First-principles data

Compound; Case; Functional; Remark; Result
heavily Sb-doped In2O3 (Ia-3) with 3.12% substitution on the In sublattice (9.5×10²⁰ cm⁻³); periodic array of neutral dopants, site beside 6 O, at the undoped r2SCAN lattice, site symmetry -3, no spin-orbit coupling; TASK on r²SCAN geometries; "the same calculation in HSE06 missed its lab check; another form is close in energy, and other methods may prefer it; the Fermi level is uncertain"; "EF relative to the VB edge 4.018 eV; energy upshift ΔE of the fundamental absorption edge 1.376 eV"
IrF5 adsorbate on Ir(100); -; detailed balance with unit sticking on r²SCAN+rVV10//rev-vdW-DF2; the same calculation in rev-vdW-DF2 missed its lab check on binding energies; "log10(k_des/s⁻¹) at 200 °C -31.4; log10(k_des/s⁻¹) at 300 °C -22.7; log10(k_des/s⁻¹) at 400 °C -16.6"